When O vacancy near the amorphous Y2O3/amorphous SiO2 interface (1.7 Å deep in the a-Y2O3 layer measured from interface 1, bonded to 4 Y) is calculated with hybrid DFT (HSE06) (remark: one site in one model; a metastable level; this method missed its lab check), the vertical level above valence band of amorphous Y2O3 (charge +1 to 0) is 4.87 eV, the relaxation energy after the vertical transition (charge +1 to 0) is 0.99 eV, the vertical level above valence band of amorphous Y2O3 (charge 0 to +1) is 2.90 eV, the relaxation energy after the vertical transition (charge 0 to +1) is 0.98 eV and the mass-weighted displacement ΔQ between the charge states (+1/0) is 4.4 amu^½ Å.